DFT results

1. Si(111), with one H on each top Si atom, band of the Hf-N stretch of N bonded to two C and Hf (mixed with the rock of CH3 bonded to C; skeletal bend at N bonded to two C and Hf; 2 modes per cell) at the reacting site after the step Si-H* + Hf(NEtMe)4 → Si-Hf(NEtMe)3* + HNEtMe, 1.2 nm² cell: r2SCAN+rVV10 (remark: not checked against measurements; this method's intensities are noisy on Si and Ge, and weak ones by twofold or more; the product may have lower forms) per-cell infrared absorption intensity for light polarized normal to the surface 0.0 km/mol
2. bare (0001) surface of β-Si3N4, band of the twist of CH2 bonded to C and N (mixed with the wag of CH2 bonded to C and N; the higher in wavenumber of 2 such; 3 modes per cell) at the reacting site after the step Hf(NEtMe)4 → Hf(NEtMe)3* + NEtMe*, lateral cell size 1.5 nm²: rev-vdW-DF2 (remark: not checked against measurements; the product may have lower forms) per-cell infrared absorption intensity for light polarized normal to the surface 0.9 km/mol